Computed values

DFT-PBEsol run on Cd1 Pb2 S3 in Immm, No. 71 finished: lowest Γ-point phonon frequency excluding acoustic modes (imaginary reported as negative) = -33.33 1/cm
PET-OMat-S (machine-learned potential) run on C3 Mo1 Ta1 W1 in P-6, No. 174, lattice parameters set to WMoCrC3 values finished: lowest Γ-point phonon frequency excluding acoustic modes (imaginary reported as negative) = 187.2 1/cm
DFT (r2SCAN) run on Pd1 Te5 in P2/m, No. 10 finished: lowest Γ-point phonon frequency excluding acoustic modes (imaginary reported as negative) = 50.60 1/cm
DFT-PBEsol run on Rb4AuI3 in Cmmm, at 6 GPa finished: lowest Γ-point phonon frequency excluding acoustic modes (imaginary reported as negative) = -33.62 1/cm, direction-averaged optical dielectric constant = 3.863, long-wavelength refractive index n∞ averaged over polarisation directions = 1.965
DFT-PBEsol run on Au2 Ge1 La2 Mg2 Si3 in C2, No. 5 finished: lowest Γ-point phonon frequency excluding acoustic modes (imaginary reported as negative) = 65.02 1/cm
PET-OMat-S (machine-learned potential) run on Pb3 Se4 Sn1 in P4/mmm, No. 123 finished: lowest Γ-point phonon frequency excluding acoustic modes (imaginary reported as negative) = -52.60 1/cm
PET-OMAD-S (machine-learned potential) run on Ag1 Rb1 Te1 in P4/nmm, No. 129 finished: lowest Γ-point phonon frequency excluding acoustic modes (imaginary reported as negative) = 16.47 1/cm
CHGNet 0.3.0 (machine-learned potential) run on La6 S1 Sb3 Se2 in C2/m, No. 12, ε_[010] = -3%, uniaxial finished: lowest Γ-point phonon frequency excluding acoustic modes (imaginary reported as negative) = 28.42 1/cm